[r2SCAN on r2SCAN+rVV10 geometries] bare Al(111), Cl atom (bonded to Al of the surface) of the adsorbed product of the step WCl5 → WCl4* + Cl*, coverage 0.91 per nm² (remark: the product may have lower forms): ground-state Bader charge of Cl = -0.81 e, final-state Bader charge of Cl, including the core-hole charge = -0.09 e, Bader electrons gained by the adsorbate upon core-hole creation (overestimates the charge transfer) = 0.41